Computed values

According to LDA, OSr₄Te₃ [Pm3̄m] (remark: doubtful: the cell and its end members may not have kept one structure) has a mixing energy relative to SrO and SrTe in the Fm3̄m structure of 384.3 meV atom⁻¹.